## the reaction H2O2* → OOH* + H* on Ir(111) precovered with 1.9 (Cp) per nm², 1.61 nm² cell
RPBE//rev-vdW-DF2 results
remark: an adsorbed state may be short-lived; the layer has a lower arrangement that the search missed
reverse activation barrier from the separately adsorbed products: 0.62 eV

## reaction HCl* → Cl* + H* on Ru/Si-terminated CsCl-type RuSi(110) precovered with 3.1 Cl per nm², cell cross-section 0.97 nm^2
RPBE//rev-vdW-DF2 results
reverse activation barrier from the separately adsorbed products: 0.94 eV
energy of the transition state less that on the clean surface, both relative to the gas: 0.02 eV

## reaction SiH2I2* → SiHI2* + H* on Si-terminated CoSi2(111) precovered with 2.7 Me-amd per nm², 1.49 nm² cell, Me-amd: N,N'-dimethylacetamidinate
rev-vdW-DF2 results
remark: this method missed its lab check on clean surfaces' barriers; the layer rearranges into a lower form than its reference; the layer rearranges into a higher form than its reference, and a lower one may exist; the layer has a lower arrangement that the search missed; the barrier may be too low, as DFT didn't follow the whole path
reverse activation barrier from the separately adsorbed products: 1.18 eV

## ligand loss from adsorbed Mo(N(CH3)2)4 to adsorbed Mo(N(CH3)2)3 plus adsorbed N(CH3)2 on the (321) face of molybdenum precovered with 7.2 C per nm², cell cross-section 1.67 nm^2
RPBE//rev-vdW-DF2 results
remark: the surface itself rearranges; the top lies below the separated reactants or products
reverse activation barrier from the separately adsorbed products: 2.85 eV
energy of the transition state relative to the gas-phase reactant: -1.53 eV

## elementary step Si2H6_ad → 2 SiH3_ad on Ru(10-15) with an O precoverage of 8.9 × 10¹⁴ atoms/cm², cell cross-section 1.35 nm^2
rev-vdW-DF2 results
remark: this method missed its lab check on clean surfaces' barriers; the layer rearranges into a higher form than its reference, and a lower one may exist; the search may have missed a lower arrangement of the layer
reverse activation barrier from the separately adsorbed products: 3.19 eV
energy of the transition state relative to the gas-phase reactant: -0.65 eV

## formation of C2* and H* from CHC* on the Al/Rh-terminated RhAl(110) slab with Al preadsorbed at an areal density of 15.8 nm⁻², cell cross-section 1.01 nm^2
optB88-vdW//rev-vdW-DF2 results
remark: the same calculation in rev-vdW-DF2 missed its lab check on clean surfaces' barriers; the surface itself rearranges
reverse activation barrier from the separately adsorbed products: 0.98 eV
energy of the transition state less that on the clean surface, both relative to the gas: 0.46 eV

## Si2H6* dissociation to SiH3SiH2* and H* on the Ni/Si-terminated NiSi(111) surface at a preadsorbed CH2CHCH2 coverage of 1.7 nm⁻², cell cross-section 1.16 nm^2
RPBE//rev-vdW-DF2 results
reverse activation barrier from the separately adsorbed products: 1.30 eV
energy of the transition state relative to the gas-phase reactant: 0.40 eV

## reaction Si2H6* → 2 SiH3* on Si-terminated IrSi(011) (axes b < a < c) precovered with 4.4 PF3 per nm², cell cross-section 1.57 nm^2
RPBE//rev-vdW-DF2 results
remark: an adsorbed state may be short-lived; only an estimate, as no saddle converged; further bonds break past the saddle
reverse activation barrier from the separately adsorbed products: 1.75 eV

## the reaction CH2CO* → CH2* + CO* on Si-terminated MnP-type RhSi(011) (axes b < a < c) precovered with 15.2 Si per nm², 1.58 nm² cell
optB88-vdW//rev-vdW-DF2 results
remark: the same calculation in rev-vdW-DF2 missed its lab check on clean surfaces' barriers; an adsorbed state may be short-lived; the surface itself rearranges
reverse activation barrier from the separately adsorbed products: 1.77 eV

## the reaction SiH2Cl2* → SiHCl2* + H* on Si-terminated Mo3Si(110) precovered with 8.9 Cl per nm², 1.35 nm² cell
optB88-vdW//rev-vdW-DF2 results
remark: the same calculation in rev-vdW-DF2 missed its lab check on clean surfaces' barriers; the layer rearranges into a higher form than its reference, and a lower one may exist; the barrier may be too low, as DFT didn't follow the whole path
reverse activation barrier from the separately adsorbed products: 0.98 eV

## reaction AlH(CH3)2* → Al(CH3)2* + H* on Al/Ni-terminated NiAl(110) precovered with 3.7 (Cp) per nm², cell cross-section 1.64 nm^2
RPBE//rev-vdW-DF2 results
remark: an adsorbed state may be short-lived; the layer rearranges into a higher form than its reference, and a lower one may exist
reverse activation barrier from the separately adsorbed products: 0.06 eV

## dissociation of adsorbed Si3H8 into adsorbed SiH3SiH2 and SiH3 on the Co/Si-terminated CoSi(100) surface bearing 1.3 N,N'-diisopropylacetamidinate (iPr-amd) per nm², 1.56 nm² cell, iPr-amd: N,N'-diisopropylacetamidinate
r2SCAN+rVV10//rev-vdW-DF2 results
remark: the same calculation in rev-vdW-DF2 missed its lab check on clean surfaces' barriers; the slab's lower magnetic state isn't used
reverse activation barrier from the separately adsorbed products: 1.42 eV
energy of the transition state relative to the gas-phase reactant: -3.25 eV